## TaN(100) (cubic, clean, distorted), surface N atom (bonded to 4 Ta, and to Si of the adsorbate; 0.3 Å above the adsorbate-free surface's top heavy atom) beside intact adsorbed SiH2Cl2, adsorption density 0.65 nm⁻²
PBEsol ΔSCF on r2SCAN+rVV10 geometries results
remark: its lab check passed, but had no case like this; the thin slab distorts; the surface is metastable, as it has a lower form; the slab is probably too thin, so it may be 0.4 eV off; at best metastable, as a reacted form is lower
binding energy of the N 1s photoemission line (zero at the Fermi level, calibrated using one measured line): 398.50 eV
N 1s CLS relative to the substrate component: -0.14 eV

## bare, unpassivated (101̄0) AlN, surface N atom (bonded to 4 Al; 0.1 Å below the adsorbate-free surface's top heavy atom) beside reacted TaCl5 (split into Cl4Ta (on Al and N) and Cl (on Al)), adsorption density 1.08 nm⁻²
r2SCAN ΔSCF on r2SCAN+rVV10 geometries results
remark: its lab check passed, but had no case like this; other products may be lower
EB(N 1s) (adsorbate-free surface E_vac = 0, calibrated to one experimental line): 400.98 eV
N 1s CLS relative to the substrate component: -0.13 eV
N 1s core-level shift excluding final-state screening, relative to the same line of the substrate: -0.25 eV
screening component of the substrate-referenced nitrogen 1s binding-energy shift: 0.12 eV

## α-cristobalite SiO₂(101) with 4.9 Q³ silanols/nm², N atom (in a molecule with no bond to the surface; bonded to 2 H and Si; accepting an H bond from O, donating an H bond to O) of intact adsorbed SiMe3(NH2), adsorption density 0.61 nm⁻²
r2SCAN ΔSCF on r2SCAN+rVV10 geometries results
remark: its lab check passed, but had no case like this
EB(N 1s) (adsorbate-free surface E_vac = 0, calibrated to one experimental line): 404.35 eV

## TiN(111), with a full layer of NH in the places of the next N, surface N atom (bonded to 3 Ti, and to B of the adsorbate; 0.1 Å above the adsorbate-free surface's top heavy atom) beside the adsorbed product of the step N-H* + BCl3 → N-BCl2* + HCl, coverage 1.08 per nm²
PBEsol ΔSCF on r2SCAN+rVV10 geometries results
remark: its lab check passed, but had no case like this; an idealized termination; the product may have lower forms
binding energy of the N 1s photoemission line (zero at the Fermi level, calibrated using one measured line): 396.93 eV
N 1s CLS relative to the substrate component: -0.51 eV